Computed values

## Ba3MgN2O in P4/mmm
evGW0@r2SCAN results
computed energy band gap: 0.71 eV

## Li2BiSbTe4 in P2/m
GGA-PBEsol results
remark: without LO-TO splitting
highest phonon wavenumber at q = 0 (without LO–TO splitting): 216 cm-1

## ZnCd3Te3Se in R3m
r²SCAN results
remark: doubtful
static k value: 10.8

## PbSnSSe in R3m, at 1 GPa
r²SCAN results
remark: doubtful: the cell may not be fully relaxed
min. optical phonon freq. at Γ (imag. as negative): -26.16 cm-1

## W2MoS5Te in P3m1
PBEsol+SOC results
remark: doubtful: the gap is so narrow that the bands may be inverted
mh* (harmonic average over directions): 0.972 m_0

## Sc2Co3Ir3B4 in Cmmm
LAK results
remark: doubtful: it includes the strain energy of another functional's geometry
energy of mixing ΔE_mix (reference states: ScIr3B2 and ScCo3B2, both in space group P6/mmm): -20.22 meV per atom

## Sc2PBi in P63/mmc
GGA-PBEsol results
electronic density of states near the Fermi level (within about 0.2 eV): 0.660 states/eV per atom
VRH shear modulus G: 23.58 GPa
isotropic Young's modulus in the Voigt–Reuss–Hill (VRH) scheme: 64.56 GPa
second-order elastic constant C11: 90.79 GPa
second-order elastic constant C12: 75.62 GPa
second-order elastic constant C13: 71.10 GPa

## Mg2CuAlSe4 in I-42m
DSH results
computed minimum direct band gap: 3.616 eV

## Rb4HCl3 in Cmmm, P = 2 GPa
HSE results
computed minimum direct band gap: 5.266 eV

## Ag2CdGeSeSTe2 in Cm
GGA-PBEsol results
electronic density of states near the Fermi level (within about 0.2 eV): 0.071 states/eV per atom
VRH shear modulus G: 14.44 GPa
isotropic Young's modulus in the Voigt–Reuss–Hill (VRH) scheme: 39.53 GPa
VRH Poisson's ratio: 0.369
aggregate compressional wave velocity VP: 3.454 km/s
transverse acoustic velocity vT in polycrystalline form: 1.575 km/s

## MgCd2ZnSe4 in Pm, P = 0.5 GPa
r2SCAN+D3(BJ) results
computed energy band gap: 1.64 eV

## Nb2VAu in P4/mmm
WC results
volume: 16.5 Å^3/atom

## AuAsCO in P21/m
HSE06+D3(BJ) results
computed minimum direct band gap: 1.968 eV
mh* (harmonic average over directions): 0.402 m_0
VRH shear modulus G: 5.66 GPa
isotropic Young's modulus in the Voigt–Reuss–Hill (VRH) scheme: 14.89 GPa
VRH Poisson's ratio: 0.315

## SnSi3 in Pmmn
GGA-PBEsol results
min. optical phonon freq. at Γ (imag. as negative): 67.80 cm-1

## zirconium(IV) telluride in R-3m, uniaxial [11-20] strain of +2.4%, laterally clamped
HSE06+D3(BJ) results
remark: without LO-TO splitting
highest phonon wavenumber at q = 0 (without LO–TO splitting): 229 cm-1

## ZrTiVS6 in Cm
HSE06+D3(BJ) results
volume: 18.8 Å^3/atom